Calculated properties

With r²SCAN, we obtain for InMo2N3 (No. 166) a density of 8.25 g/cm³, an energy above competing phases of 195 meV/atom, a cohesive energy of 4.93 eV/atom and a states at Fermi level of 0.21 per eV per atom.

Calculations on SrSn2As2 (No. 166) with r2SCAN+rVV10 yield a bulk modulus of 48 GPa.

Calculations on SnMoN2 (No. 46) with r2SCAN+rVV10 yield a net magnetic moment of 0.00 μB per atom.

Calculations on Mg4HfN4 (P1) with r²SCAN yield a theoretical least direct gap of 1.59 eV.

With r2SCAN+rVV10, we obtain for Al2TeS4 (P-1) a net magnetic moment of 0.00 μB per atom.

With r²SCAN, we obtain for ZrFe2Co2Si2 (No. 58) a net magnetic moment of 1.11 μB per atom.

With r2SCAN+rVV10, we obtain for SrSnSb2 (No. 19) a bulk modulus of 31 GPa.

With r2SCAN+rVV10, we obtain for Pt2ScInTe5 (C2/m) a volume of 26.1 Å³ per atom.